First-principles data

[r2SCAN meta-GGA] amorphous InGaZnO₄ cooled from the melt at 270 K/ps, Zn atom (bonded to 4 O; 3.09 Å from the defect) at interstitial H (charge -1; as H on metal; nearest metals Ga at 1.7 Å, In at 2.3 Å, Ga at 2.5 Å, Ga at 2.6 Å and Zn at 3.1 Å) (remark: not checked against measurements; a learned potential made the glass; usually not the lowest form at this charge; without the cell's charged background, about 0.2 eV higher per unit of positive charge; with the core hole its sign may differ): initial-state Zn 1s binding-energy shift (relative to its element's mean in the defect-free film) = 0.34 eV, initial-state Zn 1s binding-energy shift (relative to the same atom without the defect) = 0.01 eV